First-principles data

Crystal	Symmetry	experimental value	Method	Result
cubic InSc$_{3}$O	Pm-3m	-	r2SCAN+rVV10	ρ$_{calc}$ 5.11 g cm⁻³; cohesive energy E$_{c}$ 5.28 eV per atom; density of states at the Fermi energy 0.635 per eV per atom
cubic Sc$_{3}$YO$_{6}$	Ia-3	-	DFT (r2SCAN)	ρ$_{calc}$ 4.21 g cm⁻³; decomposition energy ΔE$_{d}$ (compound minus competing phases) 33 meV atom⁻¹; cohesive energy E$_{c}$ 7.15 eV per atom
monoclinic Sn$_{4}$Au$_{2}$Pt	C2/m	-	r2SCAN+rVV10	ρ$_{calc}$ 11.10 g cm⁻³; decomposition energy ΔE$_{d}$ (compound minus competing phases) 6 meV atom⁻¹; cohesive energy E$_{c}$ 4.21 eV per atom; density of states at the Fermi energy 0.33 per eV per atom
tetragonal ZnSr$_{3}$	P4/mmm	-	r2SCAN+rVV10	ρ$_{calc}$ 3.32 g cm⁻³; decomposition energy ΔE$_{d}$ (compound minus competing phases) 16 meV atom⁻¹; cohesive energy E$_{c}$ 1.96 eV per atom; density of states at the Fermi energy 0.80 per eV per atom
triclinic Ga$_{3}$Ca$_{3}$N$_{5}$	P-1	-	DFT (r2SCAN)	ρ$_{calc}$ 4.37 g cm⁻³; decomposition energy ΔE$_{d}$ (compound minus competing phases) 35 meV atom⁻¹; cohesive energy E$_{c}$ 4.36 eV per atom
hexagonal Ra$_{3}$Te$_{2}$O$_{9}$	P6$_{3}$/mmc	-	DFT (r2SCAN)	ρ$_{calc}$ 7.84 g cm⁻³; decomposition energy ΔE$_{d}$ (compound minus competing phases) -37 meV atom⁻¹; cohesive energy E$_{c}$ 4.56 eV per atom
tetragonal Mg$_{5}$TeSe$_{4}$	I-4m2	-	DFT (r2SCAN)	ρ$_{calc}$ 3.39 g cm⁻³; decomposition energy ΔE$_{d}$ (compound minus competing phases) 16 meV atom⁻¹; cohesive energy E$_{c}$ 3.47 eV per atom
trigonal ZnMg$_{2}$O$_{3}$	P-3m1	-	DFT (r2SCAN)	ρ$_{calc}$ 4.77 g cm⁻³; decomposition energy ΔE$_{d}$ (compound minus competing phases) 33 meV atom⁻¹; cohesive energy E$_{c}$ 4.73 eV per atom
orthorhombic Na$_{2}$HPO$_{3}$·5H$_{2}$O	Pmn2$_{1}$	-	DFT (r2SCAN)	ρ$_{calc}$ 1.73 g cm⁻³; decomposition energy ΔE$_{d}$ (compound minus competing phases) 9 meV atom⁻¹; cohesive energy E$_{c}$ 3.81 eV per atom
orthorhombic NiUSi	Pnma	-	DFT (r2SCAN)	ρ$_{calc}$ 11.44 g cm⁻³; decomposition energy ΔE$_{d}$ (compound minus competing phases) 52 meV atom⁻¹; density of states at the Fermi energy 0.76 per eV per atom
orthorhombic In$_{5}$As$_{3}$Se$_{3}$	Pmm2	-	r2SCAN+rVV10	ρ$_{calc}$ 5.39 g cm⁻³; decomposition energy ΔE$_{d}$ (compound minus competing phases) 15 meV atom⁻¹; cohesive energy E$_{c}$ 3.26 eV per atom
cubic AgCa	Pm-3m	-	DFT (r2SCAN)	ρ$_{calc}$ 4.91 g cm⁻³; decomposition energy ΔE$_{d}$ (compound minus competing phases) 30 meV atom⁻¹; cohesive energy E$_{c}$ 2.75 eV per atom; density of states at the Fermi energy 0.78 per eV per atom
orthorhombic Cr$_{11}$TaSi$_{24}$	F222	-	r2SCANh	ρ$_{calc}$ 5.62 g cm⁻³; decomposition energy ΔE$_{d}$ (compound minus competing phases) 62 meV atom⁻¹
trigonal ScSiSe$_{3}$	P-31m	-	DFT (r2SCAN)	ρ$_{calc}$ 4.02 g cm⁻³; decomposition energy ΔE$_{d}$ (compound minus competing phases) 5 meV atom⁻¹; cohesive energy E$_{c}$ 4.47 eV per atom
rhombohedral Cu$_{3}$DyS$_{3}$	R-3	Cu3DyS3 (trigonal, P-3): density = 5.99 g/cm³ (X-ray)	DFT (r2SCAN)	ρ$_{calc}$ 6.13 g cm⁻³; decomposition energy ΔE$_{d}$ (compound minus competing phases) -4 meV atom⁻¹
tetragonal InZn$_{2}$Ti	P4/mmm	-	r2SCAN+rVV10	ρ$_{calc}$ 7.49 g cm⁻³; decomposition energy ΔE$_{d}$ (compound minus competing phases) -6 meV atom⁻¹; cohesive energy E$_{c}$ 2.97 eV per atom; density of states at the Fermi energy 0.41 per eV per atom